Calculations on Ag2AlInCl8 [P-1] with PBE (remark: doubtful) yield a hole effective mass (harmonic mean over directions) of 3.843 m_e.
With PBE, we obtain for Sc4AlN5 [C2/m] (remark: doubtful: the gap is so narrow that the bands may be inverted) a hole effective mass (harmonic mean over directions) of 0.393 m_e.
Calculations on Sr2HfSnO6 [I4/m] with PBEsol (remark: doubtful) yield a hole effective mass (harmonic mean over directions) of 2.132 m_e.
Calculations on Y2Ni2BiSb [R3m] with r2SCAN yield a hole effective mass (harmonic mean over directions) of 0.195 m_e.
Calculations on AlGaCl6 [C2] with PBE+D3(BJ) yield a hole effective mass (harmonic mean over directions) of 1.714 m_e.
With r2SCAN, we obtain for Al4In2P2As3Sb [Cm] a hole effective mass (harmonic mean over directions) of 0.237 m_e and a ΔE_mix vs. Cm In6P2As3Sb and Cm Al6P2As3Sb of 10.64 meV per atom.
With LDA, we obtain for Rb3Ge3BrCl2I6 [Cm] a hole effective mass (harmonic mean over directions) of 0.051 m_e.
Calculations on a sheet of GeSn2S3Se3 [Cm] (2 layers) with rev-vdW-DF2 yield a hole effective mass (harmonic mean over directions) of 0.530 m_e.
With PBE+D3, we obtain for InGaS2 [R3m] a hole effective mass (harmonic mean over directions) of 0.295 m_e.
With r²SCAN+rVV10, we obtain for Mg2Zn2Cd2SSe5 [P3m1] a hole effective mass (harmonic mean over directions) of 0.475 m_e and a ΔE_mix vs. P3m1 Mg2Zn4SSe5 and P3m1 Mg2Cd4SSe5 of 20.12 meV per atom.
Calculations on Mo3WS12 [P4] with rev-vdW-DF2 yield a hole effective mass (harmonic mean over directions) of 0.912 m_e.
Calculations on In4AlGaP4As2 [Cm] with revPBE+D3(BJ) yield a hole effective mass (harmonic mean over directions) of 0.139 m_e.
With PBEsol, we obtain for Cs4Sn3PbCl12 [Im-3m] a hole effective mass (harmonic mean over directions) of 0.090 m_e.
Calculations on KNa2Cl3 [Immm] with PBEsol yield a hole effective mass (harmonic mean over directions) of 1.436 m_e, a polycrystalline shear modulus in the Voigt-Reuss-Hill approximation of 12.29 GPa, a VRH-averaged elastic modulus E of 31.16 GPa, a νH of 0.268 and a polycrystalline longitudinal elastic wave velocity vl of 4.268 km s⁻¹.
With PBE+D2, we obtain for In2AlGaS6 [R3] a hole effective mass (harmonic mean over directions) of 0.657 m_e.
With r²SCAN+rVV10, we obtain for W2S3Te [Pmn2_1] a hole effective mass (harmonic mean over directions) of 0.791 m_e.